Task: estimate the r2SCAN+rVV10 result for C₂₂H₂₄S₂ (P1̄, triclinic).
Answer: ⟨V_Bader⟩(C) 9.6 Å^3, ⟨V_Bader⟩(H) 7.0 Å^3 and ⟨V_Bader⟩(S) 26.3 Å^3

Task: estimate the r2SCAN meta-GGA result for ordered BaMg₂.₅Zn₂.₅ (Pmmm, orthorhombic).
Answer: interband ε2 at 0.5 eV 81, interband ε2 at 0.75 eV 48, interband ε2 at 1 eV 38, interband ε2 at 1.25 eV 33, interband ε2 at 1.5 eV 23 and interband ε2 at 2 eV 15